formula  case  functional  integrated spin density summed over all Hf sites [electrons]  integrated spin density summed over all Nb sites [electrons]  integrated spin density summed over all O sites [electrons]  integrated spin density summed over all Sr sites [electrons]
m-HfO2  Sr incorporated on the Hf sublattice adjacent to Nb incorporated on the Hf sublattice, -2 charge state, S = 1/2, symmetry close to C1  r2SCAN on HSE06 geometries  0.06  0.73  0.21  0.00